ZrAuGa in F$\bar{4}$3m
functional: r2SCAN meta-GGA
mass per unit volume: 9.67 g/cm^3
cohesive energy: 4.63 eV per atom

(100)-oriented Ca$_{4}$Rh$_{3}$H$_{12}$ surface in Im$\bar{3}$m
functional: r2SCAN meta-GGA
electron work function: 1.65 eV

LuVO$_{3}$ perovskite
functional: r2SCAN meta-GGA
G: 95 GPa
Young's modulus (Y): 246 GPa

K$_{27}$Li$_{5}$Si$_{32}$ in P1
functional: HSE06 hybrid DFT
magnetization M: 0.00 μ_B/atom

Hf$_{2}$ZrAlN in Cmcm
functional: r2SCAN meta-GGA
magnetization M: 0.00 μ_B/atom

Ta$_{2}$Cr$_{3}$Os in P6$_{3}$/mmc
functional: r2SCAN meta-GGA
largest site-resolved magnetic moment: 0.96 Bohr magnetons
μ$_{0M}$: 0.00 T
spin polarization ratio at the Fermi energy (absolute value): 0.00 %
energy of the lowest non-ferromagnetic order relative to the ferromagnetic state: -7 meV per magnetic atom

HfGeO4 in I41/a
functional: r2SCAN meta-GGA
ΔH$_{f}$: -2.84 eV per atom

Ca$_{3}$AgSi$_{3}$ in Imm2
functional: r2SCAN meta-GGA
G: 33 GPa
Young's modulus (Y): 84 GPa

(010)-oriented CsBa$_{2}$Au$_{3}$ surface in Cmcm
functional: r2SCAN meta-GGA
electron work function: 1.39 eV

(100)-oriented NbCu$_{3}$Po$_{4}$ surface in P$\bar{4}$3m
functional: r2SCAN meta-GGA
IP: 4.26 eV

Mn2P in Pnma, (112) surface
functional: r2SCAN meta-GGA
E$_{surf}$: 1.58 J m⁻²

Ti$_{4}$Bi$_{3}$O$_{2}$ in P4/mmm
functional: r2SCAN meta-GGA
magnetization M: 0.00 μ_B/atom

InSi23 in Pm-3n, (111) surface
functional: r2SCAN meta-GGA
remark: on the Si side of (111), next to Si, at a higher saddle than the lowest, with the bond at 1.26 Å
r2SCAN TS energy for N$_{2}$ dissociation relative to the gas-phase molecule and clean surface: 1.850 eV

Zn3WO6 in I-42m, (104) surface
functional: r2SCAN+rVV10
IE (semilocal DFT): 7.39 eV
semi-local DFT electron affinity (EA): 5.11 eV

RhTe in P21/c, no spin
functional: r2SCAN+rVV10
mass per unit volume: 9.51 g/cm^3
cohesive energy: 4.57 eV per atom
electronic DOS g(E$_{F}$): 0.451 per eV per atom

(111)-oriented L12 VPt$_{3}$ surface, sites: 2
functional: the study of adsorption in the RPA (on RPBE's orbitals and structures)
RPA energy of atop CO relative to its most stable non-atop site: -0.05 eV